{"compound": "β-ZrF4(100) slab", "system": "reaction Zr* + 4 F* + 2 Hacnac(g) → Zr vacancy + ZrF2(acnac)2(g) + 2 HF(g) (acnac = 4-iminopent-2-en-2-olate) at a top Zr atom (originally bonded to 6 F), 1.54 nm² surface cell", "method": "RPBE//r2SCAN+rVV10", "remark": "r2SCAN+rVV10 missed its lab check on which materials etch", "overall reaction energy, normalised to the number of atoms removed [eV]": 1.28}
{"compound": "fluorine-terminated m-ZrO2(-111) with a F surface density of 18.0 nm⁻²", "system": "reaction Zr* + 4 F* + 2 Si(CH3)3(OCH3)(g) → Zr vacancy + ZrF2(OCH3)2(g) + 2 SiF(CH3)3(g) at a top Zr atom (originally bonded to 6 F; already out on the surface, 6.4 Å from its lattice site), on a reconstructed surface, cell area 1.33 nm²", "method": "r2SCAN+rVV10", "remark": "this method missed its lab check on which materials etch; the surface has many rebuilt forms, and lower ones may exist; the surface is metastable, as it has a lower form", "overall reaction energy, normalised to the number of atoms removed [eV]": 2.27}
{"compound": "α-AlF3(01-12) at the hexacoordinated surface site", "system": "reaction Al* + 3 F* + 2 PEt3(g) → Al vacancy + AlF3(PEt3)2(g) at a top Al atom (originally bonded to 6 F), 1.92 nm² surface cell", "method": "HSE06-D3(BJ)//r2SCAN+rVV10", "remark": "not checked against measurements", "overall reaction energy, normalised to the number of atoms removed [eV]": 2.88}
{"compound": "bulk LaF3", "space_group": "P-3c1", "system": "etch reaction LaF3(s) + 2 CH3CN(g) → LaF3(CH3CN)2(g)", "method": "RPBE//r2SCAN+rVV10", "remark": "only r2SCAN+rVV10 has a lab check's verdict", "overall reaction energy, normalised to the number of atoms removed [eV]": 1.40}
{"compound": "SnF4(001)", "system": "reaction Sn* + 4 F* + 4 CH3OH(g) → Sn vacancy + Sn(OCH3)4(g) + 4 HF(g) at a top Sn atom (originally bonded to 6 F), 1.65 nm² cell", "method": "HSE06-D3(BJ)//r2SCAN+rVV10", "remark": "r2SCAN+rVV10 missed its lab check on which materials etch", "overall reaction energy, normalised to the number of atoms removed [eV]": 5.17}
{"compound": "MnCl2(10-14) surface", "system": "reaction Mn* + 2 Cl* + CH3SH(g) → Mn vacancy + MnCl(SCH3)(g) + HCl(g) at a top Mn atom (originally bonded to 5 Cl), 1.58 nm² surface cell", "method": "ωB97M-V//r2SCAN+rVV10", "remark": "r2SCAN+rVV10 missed its lab check on which materials etch", "overall reaction energy, normalised to the number of atoms removed [eV]": 3.86}